Zr4N3O (#65) | PBEsol | formation energy from the elements: -2.11 eV/atom
InAgP2Se5S (#1) | LDA | formation energy from the elements: -0.23 eV/atom
Ag2Y2SeS3 (#8) | LDA | formation energy from the elements: -1.41 eV/atom
AlPt5Hf (#123) | r²SCAN | formation energy from the elements: -1.03 eV/atom
KRbS (#62) | mBEEF | formation energy from the elements: -1.23 eV/atom
RbAlSbH (P3m1) | SevenNet-0+D3(BJ) (machine-learned potential) | formation energy from the elements: -0.39 eV/atom
MnFe2Co (I4/mmm) | RPA@PBEsol (remark: doubtful: it includes the strain energy of another functional's geometry) | formation energy from the elements: 0.08 eV/atom
Lu2CaO4 (#63) | LDA (remark: doubtful: it includes the strain energy of another functional's geometry) | formation energy from the elements: -3.74 eV/atom
Al4S4TeSe (#44) | PBEsol | formation energy from the elements: -0.92 eV/atom
GaPtSi (#129) | HSE06 (remark: doubtful: it includes the strain energy of another functional's geometry) | formation energy from the elements: -0.64 eV/atom
RuIr (#166) | LDA | formation energy from the elements: -0.01 eV/atom
TaTi2ZrN4 (#10) | PBEsol | formation energy from the elements: -1.70 eV/atom
PbSn4 (#87) | HSE06 | formation energy from the elements: 0.14 eV/atom
MoW3N4 (#6) | LDA (remark: doubtful: it includes the strain energy of another functional's geometry) | formation energy from the elements: -0.44 eV/atom
SnZnBeSiP4 (#82) | PBEsol | formation energy from the elements: -0.25 eV/atom
BiSr2H2 (#139) | AM05 (remark: doubtful: it includes the strain energy of another functional's geometry) | formation energy from the elements: -0.66 eV/atom
Ta2WVP4 (P-6m2) | rSCAN (remark: doubtful: it includes the strain energy of another functional's geometry) | formation energy from the elements: -0.85 eV/atom
MoRe2S4SeTe (#8) | LDA (remark: doubtful: it includes the strain energy of another functional's geometry) | formation energy from the elements: -0.56 eV/atom
Al2Ni3CuHf2 (#115) | optB86b-vdW | formation energy from the elements: -0.58 eV/atom
CaMg3Au4 (P4/mmm) | HSE06 | formation energy from the elements: -0.59 eV/atom
BaCaZnAs2 (Cmc21) | SCAN (remark: doubtful: it includes the strain energy of another functional's geometry) | formation energy from the elements: -1.13 eV/atom
silver(II) oxide (#131) | WC (remark: doubtful: it includes the strain energy of another functional's geometry) | formation energy from the elements: -0.10 eV/atom; vs lab value: Ag2O2 (P21/c): formation enthalpy = -5.8 kcal/mol (298 K)
MoWO6 (#160) | HSE06 | formation energy from the elements: -1.98 eV/atom
SnSi3 (C2/m) | r²SCAN | formation energy from the elements: 0.13 eV/atom